Computed values

orthorhombic N$_2$OSi$_2$ (space group Cmc2$_1$, no. 36), cleavage on the (110) plane, Si2N2O-type (a > b > c), N termination on both surfaces, cleavage between atomic layers 1.47 Å apart / DFT (r2SCAN) / decohesion stress at 0.15 Å opening without atomic relaxation: 28.6 GPa / decohesion stress at 0.3 Å opening without atomic relaxation: 41.2 GPa / decohesion stress at 0.45 Å opening without atomic relaxation: 44.9 GPa / decohesion stress at 0.6 Å opening without atomic relaxation: 43.7 GPa / decohesion stress at 0.8 Å opening without atomic relaxation: 38.4 GPa / decohesion stress at 1.05 Å opening without atomic relaxation: 29.9 GPa
hexagonal Ru (space group P6$_3$/mmc, no. 194), cleavage through a sheet of Ir on Ru sites in the (0001) plane, Ir coverage 3.95 atoms nm⁻² or 1 per 4 primitive 1×1 cells, no net cell charge, cleavage through a 2.13 Å interlayer gap / DFT (r2SCAN) / decohesion stress at 0.25 Å opening without atomic relaxation: 32.8 GPa / decohesion stress at 0.45 Å opening without atomic relaxation: 39.0 GPa / decohesion stress at 0.51 Å opening without atomic relaxation: 39.2 GPa / decohesion stress at 0.65 Å opening without atomic relaxation: 38.3 GPa / decohesion stress at 0.9 Å opening without atomic relaxation: 33.6 GPa / decohesion stress at 1.4 Å opening without atomic relaxation: 21.0 GPa
cubic RuTi (space group Pm-3m, no. 221), cleavage on the (111) plane, split across an interplanar gap of 0.89 Å, exposing titanium on one face and ruthenium on the opposite face / DFT (r2SCAN) (remark: r2SCAN probably overstates the clean faces' magnetism) / decohesion stress at 0.15 Å opening without atomic relaxation: 17.9 GPa / decohesion stress at 0.3 Å opening without atomic relaxation: 29.5 GPa / decohesion stress at 0.45 Å opening without atomic relaxation: 35.9 GPa / decohesion stress at 0.6 Å opening without atomic relaxation: 38.5 GPa / decohesion stress at 0.66 Å opening without atomic relaxation: 38.6 GPa / decohesion stress at 0.8 Å opening without atomic relaxation: 37.6 GPa
MoSi2 (space group I4/mmm), cleavage through a sheet of Co on Mo sites in the (001) plane, C11b structure, 2.44 Co per nm² or 1 per 4 primitive cells of the plane, neutral cell, cut between atomic planes 1.33 Å apart, with Si outermost on both sides / DFT (r2SCAN) / decohesion stress at 0.25 Å opening without atomic relaxation: 26.2 GPa / decohesion stress at 0.45 Å opening without atomic relaxation: 32.8 GPa / decohesion stress at 0.55 Å opening without atomic relaxation: 33.3 GPa / decohesion stress at 0.65 Å opening without atomic relaxation: 32.8 GPa / decohesion stress at 0.9 Å opening without atomic relaxation: 28.2 GPa / decohesion stress at 1.4 Å opening without atomic relaxation: 15.2 GPa
hexagonal NTa (space group P-6m2, no. 187), cleavage through a sheet of Ru on Ta sites in the (10-10) plane, WC-type structure, 2.95 Ru per nm² or 1 per 4 primitive surface cells, neutral cell, cleaved between planes 1.70 Å apart, N-terminated on one side and Ta-terminated on the other / DFT (r2SCAN) (remark: r2SCAN probably overstates the clean faces' magnetism) / decohesion stress at 0.25 Å opening without atomic relaxation: 42.0 GPa / decohesion stress at 0.45 Å opening without atomic relaxation: 51.1 GPa / decohesion stress at 0.65 Å opening without atomic relaxation: 46.7 GPa / decohesion stress at 0.9 Å opening without atomic relaxation: 36.8 GPa / decohesion stress at 1.4 Å opening without atomic relaxation: 12.8 GPa / decohesion stress at 2.2 Å opening without atomic relaxation: 2.84 GPa
cubic C (space group Fd-3m, no. 227), cleavage on the (311) plane, fracture between adjacent planes of atoms initially 0.80 Å apart / DFT (r2SCAN) / decohesion stress at 1.05 Å opening without atomic relaxation: 83.7 GPa / decohesion stress at 1.4 Å opening without atomic relaxation: 20.9 GPa / decohesion stress at 1.9 Å opening without atomic relaxation: 0.11 GPa / decohesion stress at 2.6 Å opening without atomic relaxation: 0.32 GPa / decohesion stress at 3.6 Å opening without atomic relaxation: 0.37 GPa
hexagonal AlN (space group P6$_3$mc, no. 186), cleavage on the (10-14) plane, wurtzite, fracture between planes separated by 0.38 Å, exposing Al on both cleaved faces / DFT (r2SCAN) / decohesion stress at 0.15 Å opening without atomic relaxation: 27.3 GPa / decohesion stress at 0.3 Å opening without atomic relaxation: 42.9 GPa / decohesion stress at 0.45 Å opening without atomic relaxation: 50.6 GPa / decohesion stress at 0.6 Å opening without atomic relaxation: 53.1 GPa / decohesion stress at 0.8 Å opening without atomic relaxation: 51.3 GPa / decohesion stress at 1.05 Å opening without atomic relaxation: 44.6 GPa
rhombohedral Al$_2$O$_3$ (space group R-3c, no. 167), cleavage through a sheet of interstitial H in the (01-12) plane, corundum structure, 4.1 H/nm² (1 per primitive surface cell), charge-neutral cell, cleaved between atomic planes spaced 1.35 Å apart, both surfaces O-terminated / DFT (r2SCAN) / decohesion stress at 2.2 Å opening without atomic relaxation: 3.28 GPa